First-principles data

Calculations on VSiO$_{3}$ (#15) with r²SCAN+U yield a shear modulus of 79 GPa and a Young's modulus of 202 GPa.

With r2SCAN, we obtain for La3Ga8 (Immm) a shear modulus of 49 GPa and a Young's modulus of 121 GPa.

Calculations on Sn$_{4}$CoFe (#97) with r2SCAN yield a shear modulus of 53 GPa and a Young's modulus of 131 GPa.

With r²SCAN+U, we obtain for MnNa$_{4}$O$_{4}$ (#2) a shear modulus of 29 GPa and a Young's modulus of 74 GPa.